Simulation summary

RbPd2H [Fd-3m] by r²SCAN+SOC => valence split off energy 0.10 eV, valence spin splitting 0.00 meV, valence spin splitting coefficient α 0.00 eV Å, conduction spin splitting 0.00 meV, conduction spin splitting coefficient α 0.00 eV Å
Y5Sc3S8 [R-3m] by r2SCAN meta-GGA => mean Bader basin volume (Y) 15.0 Å³, mean Bader basin volume (Sc) 11.2 Å³, mean Bader basin volume (S) 26.1 Å³
monoclinic C₂KO₆Sb [C2/c] by r2SCAN meta-GGA => mean electron mass 5.50 m_e
rhombohedral Cs₂F₁₂Hg₃Y [R3̄m] by r2SCAN meta-GGA => mean Bader basin volume (Cs) 39.7 Å³, mean Bader basin volume (Y) 12.4 Å³, mean Bader basin volume (Hg) 17.7 Å³, mean Bader basin volume (F) 17.1 Å³
monoclinic NiSe₄Zr₂ [C2/m] by r2SCAN meta-GGA => nearest neighbours (Ni–Se) 2.53 Å, nearest neighbours (Zr–Se) 2.68 Å
monoclinic Cu₂Se₄Tl₂Zr [C2/m] by r2SCAN meta-GGA => r2SCAN gap without the coupling 0.25 eV
Y4Ir3Ag [P4/mmm] by r2SCAN meta-GGA => plasma frequency 4.64 eV, rms Fermi velocity 5.90 ×10⁵ m/s, resistivity times mean free path 14.6 ×10⁻¹⁶ Ω m², lowest plasma frequency 3.97 eV, highest plasma frequency 4.95 eV, resistivity times mean free path along best axis 12.6 ×10⁻¹⁶ Ω m²
monoclinic Ca₂P₂Se₆ [P2₁/c] by r2SCAN meta-GGA => distance to the next valence band 0.00 eV
orthorhombic InNiZn₂ [Cmcm] by r2SCAN meta-GGA => colour CIELAB (L*) 82, colour CIELAB (a*) 3, colour CIELAB (b*) -2, colour CIELAB (C*) 4
Cs4UCl7 [C2/m] by r²SCAN+U => site moments (U) 2.69 μB
NiPt3 [Pmmn] by r2SCAN meta-GGA => sizes of spin moments (with spin-orbit coupling, Ni) 0.97 μB, sizes of spin moments (with spin-orbit coupling, Pt) 0.23 μB, net spin moment (with spin-orbit coupling) 1.57 μB per formula unit
CaNi4Ga [Cmmm] by r2SCAN meta-GGA => unscreened plasma energy of free electrons 4.30 eV, least unscreened plasma energy over polarisations 3.84 eV, lowest plasmon 12.97 eV, plasmonic quality −ε1/ε2 at 633 nm 0.31, sunlight absorbed by an opaque piece 37 %, daylight through a 10 nm film 25 %